Ni4Cu3 [#139] by PBEsol -> formation energy 0.02 eV per atom
HfPdNiAl [#216] by r2SCAN -> formation energy -0.72 eV per atom
C2HCl5 [#14] by r2SCAN+D3(BJ) -> formation energy -0.32 eV per atom
MgHg2Zn2Se5 [#160] by r2SCAN -> formation energy -0.70 eV per atom
Sn2GeSi5 [#1] by MS2 (remark: doubtful: it includes the strain energy of another functional's geometry) -> formation energy 0.15 eV per atom
PbSnSeTe [P2/m] by SOGGA -> formation energy -0.36 eV per atom
KAg2PS4 [#121] by PBEsol -> formation energy -0.50 eV per atom
CdGeIn2O5 [P3m1] by r2SCAN+rVV10 -> formation energy -1.37 eV per atom
Sc2FeSn4Ge2 [#139] by r2SCAN -> formation energy -0.08 eV per atom
MnCo2Ni [#123] by PBEsol -> formation energy 0.02 eV per atom
Pd4AuAgSn4 [#6] by BEEF-vdW -> formation energy -0.34 eV per atom
InAl2B2As5 [#160] by r2SCAN -> formation energy -0.08 eV per atom
Ni2AgAuSe8 [#12] by r2SCAN -> formation energy -0.16 eV per atom
LuSiO [#166] by SevenNet-0 (machine-learned potential) -> formation energy -2.21 eV per atom
TiAuF6 [#225] by PET-MAD-S 1.6 (machine-learned potential) -> formation energy -2.53 eV per atom
NbRh2Al [#225] by PBEsol -> formation energy -0.63 eV per atom